First-principles data

Fe3Al (P63/mmc), (0001) surface, 10.3 Å film / BLYP / electronic DOS in a window of about ±0.2 eV centered on the Fermi energy: 0.861 states/eV per atom / spin polarization P close to the Fermi level: -45.77 % / maximum spin magnetic moment on a single atom: 2.394 μB